Crystal, Symmetry, System, Functional, Remark, Result
Sr2ZrAlO6, "Fm-3m, No. 225", -, r²SCAN, -, mean atomic volume 12.5 Å³/atom
Y2Ni2Te, P-6m2, +2% biaxial strain in the (0001) plane, PBEsol+DMFT, -, largest screened d-shell local moment in the paramagnetic phase 0.110 μB; largest instantaneous d-electron local moment 1.009 μB; quasiparticle mass renormalization 1.239
Ga3NSb2, "Pmm2, No. 25", -, MACE-MPA-0 (machine-learned potential), doubtful: it relaxed to a cell whose proportions differ from the given one's by over 8%, mean atomic volume 22.7 Å³/atom
MnRu4Ga3, "R-3m, No. 166", keeping the MnCo4Ga3 lattice, r²SCAN, -, frequency of the lowest Γ-point optical mode (negative values denote imaginary frequencies) 154.7 cm-1
Na2ZnSiSe2S2, C2, -, optPBE-vdW, -, formation energy -0.95 eV per atom
InZn3GaSe6, "R3m, No. 160", -, PET-OMAD-S+D3(BJ) (machine-learned potential), -, bulk modulus B0 60 GPa
ZnGeN2, "R-3m, No. 166", "+2% (10-10) biaxial strain, out-of-plane dimension fixed", r²SCAN, -, average nearest-neighbor distance 2.085 Å; minimum distance from Ge to its nearest neighbors 2.029 Å; maximum first-shell bond length around germanium 2.062 Å
SrMgF4, I41/a, -, HISS, -, frequency of the lowest Γ-point optical mode (negative values denote imaginary frequencies) 79.29 cm-1
LaScPt2Zn, I-4m2, -3% biaxial strain in the (001) plane, rMS-RPBEl, -, calculated VBM–CBM gap 0.00 eV
InPbI2Br, Cm, -, r2SCAN+rVV10, -, mean atomic volume 39.2 Å³/atom
Al3BN2As2, "P3m1, No. 156", keeping the Al3BN2P2 lattice, HSE06, -, frequency of the lowest Γ-point optical mode (negative values denote imaginary frequencies) 54.74 cm-1
Ba4SnP, "P4/mmm, No. 123", -, MS1, -, formation energy -0.77 eV per atom
TiAgCu4, F-43m, -, PBEsol, -, formation energy -0.06 eV per atom
Mg2Zn2S3Se, "R3m, No. 160", keeping the Cd2Zn2S3Se lattice, B1WC, -, calculated VBM–CBM gap 2.62 eV
IrRu, I41/amd, -, r²SCAN, doubtful: two programs disagree under PBEsol, crystallographic density Dx 17.58 g/cc
Ti2Ag4Ni2B, "I4/mmm, No. 139", -, rMS-RPBEl, doubtful: it includes the strain energy of another functional's geometry, formation energy 0.20 eV per atom
Ba3In4O9, R32, -, AM05, doubtful: it includes the strain energy of another functional's geometry, formation energy -1.96 eV per atom
Ba2Ag2SeTeF2, P4mm, -, HISS+SOC, -, calculated VBM–CBM gap 2.36 eV
NbV3Pt6Zn2, I4mm, -, r²SCAN, -, crystallographic density Dx 14.83 g/cc; average nearest-neighbor distance 2.699 Å; lattice parameter along the a axis 3.891 Å; lattice constant c 22.89 Å; average distance between V and its 12 nearest neighbours 2.731 Å; average distance between Nb and its 12 nearest neighbours 2.766 Å
AcBr2I, "Cmcm, No. 63", uniaxially strained by +3% along [010], r²SCAN, -, E_strain 1.270 meV atom⁻¹; uniaxial tensile stress (negative in compression) 0.315 GPa
InAl2P2As, I-4m2, -, r2SCAN+D4, -, harmonic mean of the directional hole effective masses 0.285 m0
TiRh2Li, P4/mmm, -, HSE06, -, C13 80.79 GPa; C33 236.5 GPa; C44 56.39 GPa; ν_VRH 0.298; vL (polycrystal) 5.469 km s⁻¹; polycrystalline shear wave velocity 2.932 km s⁻¹
InGa2P2Bi, "Cm, No. 8", -, r²SCAN, -, mean atomic volume 25.4 Å³/atom
VSe, "P63/mmc, No. 194", -, LDA+SOC, not the ground state, net magnetization 1.15 μB per atom
In2N, "P63mc, No. 186", keeping the Sc2N lattice, HSE12, -, calculated VBM–CBM gap 0.00 eV
CoNiIn2, "P4/mmm, No. 123", -, r2SCAN+rVV10, -, D(E) averaged from about 0.2 eV below to about 0.2 eV above EF 0.424 states/eV per atom; Fermi-surface average of vF 6.215 10⁵ m/s; spin polarisation near the Fermi level -21.39 %; maximum site-projected spin moment 1.200 μB
InSbS3, "Cmc21, No. 36", -, rVV10, -, conduction-band effective mass 0.32 m0
Ga3Al2PAs4, "R3m, No. 160", -, PET-MAD-S 1.6 (machine-learned potential), -, frequency of the lowest Γ-point optical mode (negative values denote imaginary frequencies) 46.69 cm-1
Ag4TiTe4, "I-42m, No. 121", -, HISS+SOC, -, C13 28.93 GPa; C33 47.23 GPa; C44 12.01 GPa; ν_VRH 0.341; vL (polycrystal) 2.933 km s⁻¹; polycrystalline shear wave velocity 1.442 km s⁻¹
Ge4Si3C, Pm, -3.6% biaxial strain in the (100) plane, PET-OMat-S (machine-learned potential), -, "E_strain 28.52 meV atom⁻¹; average in-plane normal stress (+ tensile, − compressive) -6.930 GPa"
Ba2GaSn, Amm2, -, PBEsol+SOC, -, D(E) averaged from about 0.2 eV below to about 0.2 eV above EF 0.816 states/eV per atom; Fermi-surface average of vF 2.146 10⁵ m/s
GaAs, "P63/mmc, No. 194", -, WC, -, D(E) averaged from about 0.2 eV below to about 0.2 eV above EF 0.424 states/eV per atom; Fermi-surface average of vF 9.033 10⁵ m/s